rev-vdW-DF2 predicts that NO(ads) on tetragonal MoSi<sub>2</sub>(112), Si termination (simulation cell of 1.24 nm² in the surface plane) (remark: the surface itself rearranges) has a work function at a coverage of 3.2 per nm² of 5.57 eV, an adsorbate Bader charge, averaged over the adlayer, at 3.2 adsorbates/nm² of -2.16 e, a work function at a coverage of 4.8 per nm² of 5.91 eV, an adsorbate Bader charge, averaged over the adlayer, at 4.8 adsorbates/nm² of -2.21 e, a work function at a coverage of 9.7 per nm² of 5.95 eV and an adsorbate Bader charge, averaged over the adlayer, at 9.7 adsorbates/nm² of -2.19 e.